DFT results

We ran DD-r2SCAN on Sr on Hf's site next to interstitial H in monoclinic HfO2 (P21/c) (net spin 1 μB at charge -2 and 0 μB at charge -3) (remark: one charge is never the lowest (negative U); the pair isn't bound at some charges; such values missed their lab check) and found that its reorganization energy in charge state -2, from the optimized geometry of charge state -3 is 1.73 eV and its reorganization energy in charge state -3, from the optimized geometry of charge state -2 is 2.28 eV.